Computed values

MnP-type NiGe, isolated Fe impurity by DFT-r2SCAN (remark: it replaces Ni) => enthalpy of dissolution per solute atom at saturation 0.33 eV, relaxation volume ΔV_rel 0.6 Å³ per solute atom, impurity moment μ_imp 1.8 Bohr magnetons
ordered CdTe0.75S0.25 (Pmm2, #25), Te antisite on the Cd site, Wyck. 1a, frac. coords. 0 0 0 by r²SCAN+rVV10 with HSE06 band edges => E_ZPL (electron capture, initial charge +1) 0.79 eV, Franck–Condon relaxation energy on electron trapping by the +1 charge state 0.44 eV, average phonon energy ⟨ħω⟩ for electron trapping at a defect of charge +1 14 meV, classical activation energy for non-radiative electron capture by a centre of charge +1 0.07 eV